Simulation summary

When a near-interface Ge dangling bond (three O neighbours) with an extra H, GeO2 on Ge(111) (5.9 Å into the amorphous GeO2 from interface 2) is calculated with r2SCAN meta-GGA (remark: one site in one model; shallow levels aren't counted; a lower structure may be missing), the defect charge stable across the Ge bandgap is 0.00 e.